First-principles data

When SrMg2Bi2 [P-3m1, trigonal] is calculated with r2SCAN, the formation enthalpy is -0.8 eV atom⁻¹.
When SrLaAsSe [P4/mmm, tetragonal] is calculated with r²SCAN+rVV10, the formation enthalpy is -2.1 eV atom⁻¹.
When Na6AuSc5O12 [P-1] is calculated with r2SCAN, the formation enthalpy is -2.7 eV atom⁻¹.
We ran r2SCAN on La3Ru2Cu2Zn4 [Immm, orthorhombic] and found that its formation enthalpy is -0.3 eV atom⁻¹.